First-principles data

Crystal & Symmetry & System & Theory & Remark & Result \\
\hline
NbIrCo2 & P4/mmm & - & N12 & - & E$_{form}$ -0.36 eV/atom \\
ordered Hf$_{1.5}$Ti$_{0.5}$Rh & P4mm & (001) plane strained biaxially by -0.75% & TASK & - & calculated energy gap 0.00 eV \\
Bi$_{3}$SbS$_{4}$Br$_{4}$ & P1 & (100) plane strained biaxially by +2.4% & r2SCAN+D3(BJ) & - & softest optical mode frequency at q = 0 (negative if unstable) 35.69 cm^-1 \\
ordered ZnSe$_{0.75}$Te$_{0.25}$ & Cm & - & rev-vdW-DF2 & - & E$_{form}$ -0.58 eV/atom \\
Au$_{2}$B & Pnnm & - & SCAN+rVV10 & - & D(E) averaged from about 0.2 eV below to about 0.2 eV above E$_{F}$ 0.296 states/eV per atom \\
CuCa$_{2}$O$_{2}$Br & R-3m & - & HSE & - & calculated E$_{g}$ (direct) 4.297 eV \\
GaZrSe & P4/nmm & - & HSE & doubtful: it includes the strain energy of another functional's geometry & E$_{form}$ -1.08 eV/atom \\
Pt4Pd4MgCd & C2/m & - & GGA-PBEsol & doubtful: it relaxed to a cell whose proportions differ from the given one's by over 8% & E$_{form}$ -0.26 eV/atom \\
Ag$_{2}$Ba$_{2}$S$_{2}$Se & C2/m & (001) plane strained biaxially by -1.5% & GGA-PBEsol & - & softest optical mode frequency at q = 0 (negative if unstable) 55.09 cm^-1 \\
Pt$_{6}$VTa & Cmmm & - & HSE12s & doubtful & volume per atom 15.2 A^3/atom \\
CsSn2F5 & I4/mmm & - & HSE & - & calculated energy gap 4.02 eV \\
HgMgCd$_{4}$Se$_{5}$Te & Cm & - & PET-OMat-S (machine-learned potential) & without LO-TO splitting & highest phonon wavenumber at q = 0 (without LO–TO splitting) 269 cm^-1 \\
LaBaN$_{4}$ & C2 & - & r²SCAN & - & intrinsic resistivity at 300 K 25.3 micro-ohm cm \\
SnCdMg$_{2}$S$_{4}$ & R3m & - & GGA-PBEsol & - & calculated energy gap 0.75 eV \\
Au$_{4}$ZrMg$_{3}$ & Im-3m & - & PET-OMat-S (machine-learned potential) & - & Hill-averaged shear modulus G$_{H}$ 24.88 GPa; Young's modulus E in the Hill approximation 68.05 GPa; C11 109.4 GPa; C12 73.63 GPa; C44 31.02 GPa; Poisson's ratio (Hill) 0.367 \\
ordered LiBeP$_{0.5}$As$_{0.5}$ & P4mm & - & AK13 & - & average high-frequency dielectric constant 7.224; isotropically averaged refractive index n(λ → ∞) 2.688 \\
Mg2Pd2Al & Immm & - & GGA-PBEsol & - & D(E) averaged from about 0.2 eV below to about 0.2 eV above E$_{F}$ 0.373 states/eV per atom \\
NiCu2 & P-3m1 & +0.75% uniaxial strain along [11-20] & r²SCAN & without LO-TO splitting & highest phonon wavenumber at q = 0 (without LO–TO splitting) 262 cm^-1 \\
NbMo$_{2}$TiC$_{4}$ & Pmm2 & - & r²SCAN & - & D(E) averaged from about 0.2 eV below to about 0.2 eV above E$_{F}$ 0.414 states/eV per atom \\
In$_{2}$Zn$_{2}$PtPdTi$_{2}$ & P-4m2 & - & GGA-PBEsol & - & D(E) averaged from about 0.2 eV below to about 0.2 eV above E$_{F}$ 0.514 states/eV per atom \\
GaZn$_{3}$Ca & I4mm & same cell size and shape as SrZn$_{3}$Ga & HSE & - & calculated energy gap 0.00 eV \\
AuPdYMg & F-43m & - & PET-OMAD-S (machine-learned potential) & - & Hill-averaged shear modulus G$_{H}$ 20.63 GPa; Young's modulus E in the Hill approximation 57.57 GPa; C11 121.0 GPa; C12 77.29 GPa; C44 19.83 GPa; Poisson's ratio (Hill) 0.396 \\
CuLi$_{5}$O$_{4}$ & C2/m & (100) plane strained biaxially by -0.5% & PBEsol+U & - & volume per atom 9.5 A^3/atom \\
PbMgSe$_{2}$ & Pmn2$_{1}$ & - & LDA & without LO-TO splitting & highest phonon wavenumber at q = 0 (without LO–TO splitting) 301 cm^-1 \\